P-3m1 Rb2PtC2(10-10) on Fddd BaAu2P4(001) by r²SCAN+rVV10 → shortest distance across 2.36 Å
Pnma GeS(100) covered by I4/mcm V5Si3(110) by r²SCAN+rVV10 → shortest distance across 2.33 Å, interface dipole -0.37 eV
Pnma TiSi(110) on I222 Ag2BaSnSe4(001) by r²SCAN+rVV10 → shortest distance across 2.41 Å, interface dipole -0.80 eV
F-43m InP(110) covered by P4_2/mnm IrO2(101) by r²SCAN+rVV10 → shortest distance across 1.66 Å, interface dipole 0.70 eV
Ima2 Sr2In2O5(100) covered by P4_2/mnm GeO2(110) by r²SCAN+rVV10 → shortest distance across 1.80 Å
Cmc2_1 Si2N2O(110) covered by Pnma ZrGe(010) by r²SCAN+rVV10 → shortest distance across 2.09 Å, interface dipole -1.30 eV
Pnma HfSi(210) on C2/m Y2Si2O7(110) by r²SCAN+rVV10 → shortest distance across 2.19 Å, interface dipole 0.89 eV
I4/mmm CsAuCl3(001) covered by Pm-3m SmRh(100) by r²SCAN+rVV10 → shortest distance across 2.54 Å, interface dipole -0.11 eV
I-42m Cu2HgSiTe4(001) covered by P4/mmm TiAl(001) by r²SCAN+rVV10 → shortest distance across 2.51 Å, interface dipole 0.30 eV
Pnma PdSi(011) on F-43m CdS(110) by r²SCAN+rVV10 → shortest distance across 2.14 Å, interface dipole 0.06 eV
P3_121 BiPO4(10-10) covered by Fd-3m TiW(110) [bcc (110)] by r²SCAN+rVV10 → shortest distance across 1.88 Å
Fm-3m LiF(100) covered by Pm-3m ZrIr3(100) by r²SCAN+rVV10 → shortest distance across 2.41 Å, interface dipole 2.25 eV
Fd-3m ZnGa2O4(100) covered by Im-3 IrAs3(100) by r²SCAN+rVV10 → shortest distance across 1.79 Å
R-3m Sb2Te3(0001) covered by I4/mcm Ta2Ni(110) by r²SCAN+rVV10 → shortest distance across 2.76 Å, interface dipole -1.05 eV
P-4m2 AlGaAs2(001) [zincblende (100)] covered by Fdd2 Y3Ge5(011) by r²SCAN+rVV10 → shortest distance across 2.63 Å, interface dipole -1.78 eV
C2/c Nb2O5(111) on I-42d SiO2(110) by r²SCAN+rVV10 → shortest distance across 1.65 Å
Fd-3m C(110) covered by Fd-3m La2Hf2O7(110) by r²SCAN+rVV10 → shortest distance across 1.38 Å
Fm-3m MgO(100) covered by Fm-3m ScS(100) by r²SCAN+rVV10 → shortest distance across 2.23 Å, interface dipole 0.90 eV
I-42d SiO2(001) covered by P2/c GdTaO4(11-1) by r²SCAN+rVV10 → shortest distance across 1.63 Å, interface dipole -2.80 eV
Pm-3m LaPb3(110) on F-43m GaP(110) by r²SCAN+rVV10 → shortest distance across 2.90 Å, interface dipole -1.60 eV
P63/mmc Tb(0001) on Fm-3m PbSe(100) by r²SCAN+rVV10 → shortest distance across 2.85 Å, interface dipole -1.01 eV
R-3c Ni3C(01-12) on R-3c Ga2O3(10-11) by r²SCAN+rVV10 → shortest distance across 1.86 Å, interface dipole -1.02 eV
Pnma SrZnO2(101) covered by I4/mcm Zr2Ni(101) by r²SCAN+rVV10 → shortest distance across 2.03 Å, interface dipole 2.08 eV
Pm-3m TbZn(110) on P-4m2 InGaP2(100) [zincblende (110)] by r²SCAN+rVV10 → shortest distance across 2.69 Å, interface dipole -0.53 eV
C2/c Ta2O5(110) covered by R-3m As(0001) by r²SCAN+rVV10 → shortest distance across 2.78 Å, interface dipole -0.71 eV
F-43m BAs(111)B covered by I4_1/amd Sn(101) by r²SCAN+rVV10 → shortest distance across 2.24 Å, interface dipole -0.93 eV
R-3m Sb2Te3(0001) covered by I4/mmm TiAl3(001) by r²SCAN+rVV10 → shortest distance across 2.69 Å, interface dipole 0.13 eV
Pbca HfO2(010) covered by I4/mmm In(001) by r²SCAN+rVV10 → shortest distance across 2.25 Å, interface dipole -0.16 eV
P-3m1 MgAl2C2(0001) covered by P-3m1 PtTe2(0001) by r²SCAN+rVV10 → shortest distance across 2.97 Å, interface dipole 0.53 eV
Cmmm Ta5B6(010) on R-3m BaTiF6(10-10) by r²SCAN+rVV10 → shortest distance across 2.10 Å
Pnma YF3(010) covered by Fd-3m LaRu2(110) by r²SCAN+rVV10 → shortest distance across 2.26 Å, interface dipole 0.29 eV
4H SiC(10-10) covered by Cmcm V2B3(010) by r²SCAN+rVV10 → shortest distance across 1.67 Å, interface dipole -0.51 eV